| compound | system | theory | remark | ΔEB(In 1s, initial state) with respect to the pristine-film In average [eV] | initial-state chemical shift of the In 1s XPS binding energy from the same atom's defect-free value [eV] |
|---|---|---|---|---|---|
| low-density a-InGaZnO4 model with ρ = 4.75 g·cm⁻³ | In atom (bonded to 5 O; to 6 O without the defect; 2.53 Å from the defect) at an O vacancy (charge 0; the missing O was bonded to 3 In and 1 Ga; nearest metals In at 1.6 Å, In at 2.2 Å, In at 2.5 Å, Ga at 2.6 Å and Zn at 3.4 Å) | r2SCAN | not checked against measurements; a learned potential made the glass; with the core hole its sign may differ | -0.24 | 0.19 |